r2SCAN meta-GGA predicts that Ba4ScIr3O12 (R-3m, #166) has a universal anisotropy index of 1.3.
DD-RSH-CAM gives O vacancy in dolomite-type BaTi(BO3)2 (R-3) (remark: further charges may be stable; The perfect crystal gains by a distortion that a defect or a carrier set off in another calculation, so it is probably unstable at 0 K, and these numbers are for the undistorted form) a transition level below conduction band (+2/+1) of 2.13 eV.
r2SCAN+rVV10 predicts that tetragonal HfH2(112) on a tetragonal Y2Ge2O7(001) substrate has an interface dipole of -0.38 eV.
r2SCAN meta-GGA predicts that the 193Ir Mössbauer parameters of IrPt (P4/nmm, #129) has a quadrupole splitting (Ir) of -0.35 mm/s, a field gradient Vzz (Ir) of -2.25 ×10²¹ V/m² and a field gradient's asymmetry (Ir) of 0.00.
r2SCAN+rVV10 predicts that Ba6PdAs2 (C2/m) has a plasma frequency of 0.71 eV, a rms Fermi velocity of 1.88 ×10⁵ m/s, a resistivity times mean free path of 201 ×10⁻¹⁶ Ω m², a lowest plasma frequency of 0.34 eV, a highest plasma frequency of 0.85 eV and a resistivity times mean free path along best axis of 132 ×10⁻¹⁶ Ω m².
HSE06+SOC predicts that In0.0625Al0.9375N/In0.3125Al0.6875N on GaN(0001) (remark: this method failed a lab check: barrier for holes) has a hole barrier from the first layer into the second of -0.291 eV.
r2SCAN meta-GGA gives the 193Ir Mössbauer parameters of Ac2AuIrO8 (P-1, #2) a quadrupole splitting (Ir) of 3.04 mm/s, a field gradient Vzz (Ir) of 18.6 ×10²¹ V/m² and a field gradient's asymmetry (Ir) of 0.61.
r2SCAN+SOC gives Mn2Rh9Cu (P4/mmm) an orbital moments (spins along a, Mn) of 0.027 μB and an orbital moments (spins along c, Mn) of 0.026 μB.
r2SCAN+U gives Mn2Ti3O8 (C2/m) a rms displacement along one axis at 0 K (Mn) of 0.045 Å, a rms displacement along one axis at 0 K (Ti) of 0.043 Å and a rms displacement along one axis at 0 K (O) of 0.055 Å.
r2SCAN+SOC gives AcFeTeO6 (P-31c, #163) a magnetic anisotropy constant of 0.050 MJ/m³ and a magnetic anisotropy energy of 0.040 meV per magnetic atom.
r2SCAN+rVV10 with HSE06 band edges predicts that cubic PbS(110) on monoclinic ScNbO4(110) (remark: this method missed its lab check) has a conduction offset (film less substrate) of -1.38 eV.
r2SCAN meta-GGA predicts that Zr2VAu (P4/mmm, #123) has a Neel temperature of 188 K, a mean field temperature of 236 K, a Curie Weiss temperature of 90 K, a magnon bandwidth of 123 meV and a fastest magnon speed of 19 km/s.